First-principles data

- Si: silicon with 1 C and 4 O added, structure 72ddc9: r²SCAN relative energy (starting structure = 0) -4.67 eV
- configuration 186583 of the defect with charge −2 formed by adding 2 B and 3 O to α-quartz SiO₂: r²SCAN relative energy (starting structure = 0) -1.63 eV
- GaN: GaN with 3 F added and 1 Ga removed, in charge state +1, structure 3cb52f: r²SCAN relative energy (starting structure = 0) 0.21 eV
- SiC: 4H-SiC with 2 C and 3 O added, in charge state −1, structure 308a7c: PBEsol relative energy (starting structure = 0) 2.06 eV
- HfO2: monoclinic HfO2 with 1 Al added, and 1 Hf and 2 O removed, in charge state +1, structure d1b8ed: PBEsol relative energy (starting structure = 0) -0.28 eV
- Ge: germanium with 3 O added, structure 7c01a7: r²SCAN relative energy (starting structure = 0) -0.33 eV
- MgO: MgO with 1 C, 1 O and 3 H added, and 1 Mg removed, in charge state +1, structure 5744d7: PBEsol relative energy (starting structure = 0) 0.52 eV
- MoS2: monolayer MoS2 with 1 Mo, 1 O and 2 H added, structure ed7a9e: PBEsol relative energy (starting structure = 0) -2.08 eV